DFT results

PBE0 gives zincblende GaAs (space group F-43m) a calculated energy band gap of 2.03 eV. In the lab, it shows a band gap of 1.42 eV (sphalerite, 298 K).
DFT-r2SCAN predicts that Y2ScInN4 (space group P4mm) has a calculated energy band gap of 0.85 eV.
DFT (LDA) predicts that Cr3Si (space group Pm-3n) has a calculated energy band gap of 0.00 eV. Experimentally, it has a band gap of 0 eV (A15, metallic, no gap).
mBJ gives ordered chalcopyrite ZnSnP2 a calculated energy band gap of 1.69 eV. In the lab, it shows a band gap of 1.66 eV (chalcopyrite, at Γ).
LDA (VWN) predicts that AgTiS2 (space group P-3m1) has a calculated energy band gap of 0.00 eV.
DFT-PBE gives face-centered cubic Pt (+1.2% biaxial strain in the (001) plane) a calculated energy band gap of 0.00 eV. When unstrained Pt (Fm-3m) is measured, the band gap is 0 eV (a metal, no gap).
HSE06@PBE predicts that hexagonal ZnS has a calculated energy band gap of 3.49 eV. In the lab, it shows a band gap of 3.91 eV (2H, 2 K, gap at Gamma).
DFT-r2SCAN predicts that AlBP2 (space group P-4m2) (at 20 GPa) has a calculated energy band gap of 0.42 eV.